Simulation summary

According to DFT-PBEsol, tetragonal YLaCu2S4 in I-4m2, #119 has an average volume per atom of 19.8 Å³ per atom.
At the HSE06+D3(BJ) level, C10H18Br2N4S2Sn in P-1 shows a computed E_g of 4.56 eV.